Calculated properties

We ran HSE06 on Mg11MnB4N12 (space group I4/mmm) (middle pair) and found that its shortest distance between the two Mn atoms is 3.863 Å.